r2SCAN run on FeSi-type RuSi, Zn interstitial defect finished: distance from the Zn atom to its nearest neighbour, Si (charge +2) = 2.13 Å